formula & symmetry & case & theory & remark & result \\
\hline
RhTeCl & C2/m & freestanding sheet, 3-layer & r²SCAN+D3(BJ) & - & orientationally averaged effective hole mass (harmonic average) 3.025 m₀ \\
Rb$_{2}$Al$_{2}$Se$_{3}$S & P1 & - & r2SCAN & - & orientationally averaged effective hole mass (harmonic average) 1.392 m₀; median ħω of optical transitions 7.106 eV; E$_{mix}$ (ref. RbAlS$_{2}$ and RbAlSe$_{2}$, both C2/c) 1.963 meV atom⁻¹ \\
Bi$_{3}$SbS$_{2}$Se$_{2}$Te$_{2}$ & Cm & - & r²SCAN+D3(BJ) & doubtful: the gap is so narrow that the bands may be inverted & orientationally averaged effective hole mass (harmonic average) 0.188 m₀ \\
TiSi$_{2}$C$_{3}$ & Imm2 & - & PBEsol & doubtful & orientationally averaged effective hole mass (harmonic average) 1.446 m₀ \\
BiRhBr$_{6}$ & C2 & freestanding sheet, 2-layer & LDA & doubtful & orientationally averaged effective hole mass (harmonic average) 2.098 m₀ \\
Rb$_{2}$Se$_{5}$ & C2/m & - & revTPSS & - & orientationally averaged effective hole mass (harmonic average) 0.579 m₀ \\
ZnAg$_{2}$SiS$_{4}$ & Fmm2 & - & BLYP & doubtful & orientationally averaged effective hole mass (harmonic average) 1.054 m₀ \\
RbLiZnS$_{2}$ & I$\bar{4}$m2 & - & PBEsol & doubtful: it relaxed to a cell whose proportions differ from the given one's by over 8% & orientationally averaged effective hole mass (harmonic average) 0.732 m₀ \\
VNICl$_{3}$ & P$\bar{1}$ & freestanding sheet, 1 layer thick & r²SCAN+D3(BJ) & doubtful & orientationally averaged effective hole mass (harmonic average) 1.666 m₀ \\
Pb$_{7}$Se$_{6}$Te & C2/m & - & LDA & - & orientationally averaged effective hole mass (harmonic average) 0.118 m₀ \\
GdGa3O6 & C2/m & - & MS1 & doubtful & orientationally averaged effective hole mass (harmonic average) 1.734 m₀ \\
Pb$_{2}$CdSe$_{3}$ & P$\bar{3}$m1 & - & r²SCAN+rVV10+SOC & - & orientationally averaged effective hole mass (harmonic average) 0.267 m₀ \\
Mg2HgZn2Se5 & I-4m2 & - & PBEsol+D3 & - & orientationally averaged effective hole mass (harmonic average) 0.317 m₀ \\
At$_{2}$Br & C2 & freestanding sheet, 3-layer & LDA & - & orientationally averaged effective hole mass (harmonic average) 0.736 m₀ \\
Ra2PbTeO6 & Fm-3m & - & PBEsol & - & orientationally averaged effective hole mass (harmonic average) 0.639 m₀; polycrystalline shear modulus in the Voigt-Reuss-Hill approximation 45.88 GPa; Hill Young's modulus E$_{H}$ 120.5 GPa; c$_{11}$ 204.0 GPa; c$_{12}$ 59.29 GPa \\
Sr2AlBiO6 & I4/m & - & LDA & doubtful & orientationally averaged effective hole mass (harmonic average) 1.257 m₀ \\
SrCaTi2O6 & I-42m & - & HSE06 & doubtful & orientationally averaged effective hole mass (harmonic average) 1.614 m₀ \\
YSeF & P4/nmm & - & r2SCAN & - & orientationally averaged effective hole mass (harmonic average) 0.458 m₀ \\
CsRbI$_{2}$Cl$_{12}$ & R$\bar{3}$m & - & r2SCAN & - & orientationally averaged effective hole mass (harmonic average) 1.187 m₀; median ħω of optical transitions 4.527 eV; E$_{mix}$ (ref. CsICl$_{6}$ and RbICl$_{6}$, both R$\bar{3}$m) -0.436 meV atom⁻¹ \\
Sc$_{2}$S$_{3}$ & P$\bar{3}$m1 & freestanding sheet, 1 layer thick & rMS-RPBEl & doubtful & orientationally averaged effective hole mass (harmonic average) 0.380 m₀ \\
K$_{2}$C$_{4}$N$_{4}$IBr & C2/m & - & r2SCAN & doubtful & orientationally averaged effective hole mass (harmonic average) 1.873 m₀ \\
ScAsO$_{4}$ & Cmcm & - & revTPSS & doubtful & orientationally averaged effective hole mass (harmonic average) 2.722 m₀ \\
KPdH & Cmcm & - & PBEsol & doubtful & orientationally averaged effective hole mass (harmonic average) 1.063 m₀ \\
ordered AlP$_{0.2}$As$_{0.8}$ & Imm2 & - & WC & - & orientationally averaged effective hole mass (harmonic average) 0.304 m₀ \\
Te2As2Se & R-3m & - & PBEsol+D3(BJ) & - & orientationally averaged effective hole mass (harmonic average) 0.247 m₀; polycrystalline shear modulus in the Voigt-Reuss-Hill approximation 38.60 GPa; Hill Young's modulus E$_{H}$ 96.06 GPa; c$_{11}$ 123.8 GPa; c$_{12}$ 30.45 GPa \\
Rb$_{6}$TeSe$_{5}$ & P31m & - & vdW-DF2 & - & orientationally averaged effective hole mass (harmonic average) 1.865 m₀ \\
CaMgNi$_{3}$O$_{8}$ & Cm & - & r2SCAN & doubtful & orientationally averaged effective hole mass (harmonic average) 6.263 m₀ \\
Mg$_{2}$HgZn$_{2}$Te$_{5}$ & Imm2 & - & PBEsol & - & orientationally averaged effective hole mass (harmonic average) 0.361 m₀; polycrystalline shear modulus in the Voigt-Reuss-Hill approximation 15.88 GPa; Hill Young's modulus E$_{H}$ 42.34 GPa; ν$_{H}$ 0.333; polycrystalline longitudinal sound velocity 3.426 km s⁻¹ \\
AgZnGaTe$_{3}$ & Cm & - & HSE12 & doubtful & orientationally averaged effective hole mass (harmonic average) 0.260 m₀ \\
Pb$_{4}$O$_{2}$SBr$_{2}$ & C2/m & - & mBEEF & - & orientationally averaged effective hole mass (harmonic average) 1.384 m₀ \\
SnC$_{7}$ & P$\bar{4}$3m & - & vdW-DF-cx & - & orientationally averaged effective hole mass (harmonic average) 0.372 m₀; polycrystalline shear modulus in the Voigt-Reuss-Hill approximation 191.9 GPa; Hill Young's modulus E$_{H}$ 465.7 GPa; highest Γ-point phonon frequency of the simulation cell 1154 cm^-1; ΔE$_{mix}$ vs. Fd$\bar{3}$m Sn and Fd$\bar{3}$m C 1303 meV atom⁻¹; ν$_{H}$ 0.213 \\
Pb$_{6}$Se$_{5}$Te & C2/m & - & r2SCAN & doubtful & orientationally averaged effective hole mass (harmonic average) 0.136 m₀ \\